{"compound": "bismuth arsenate (BiAsO4)", "space_group": "I41/amd", "method": "r2SCAN+rVV10", "shear modulus [GPa]": 36, "Young's modulus [GPa]": 98}
{"compound": "Mg3Pd2Te", "space_group": "I4/mmm", "method": "r²SCAN", "energy of formation [eV/atom]": -0.7}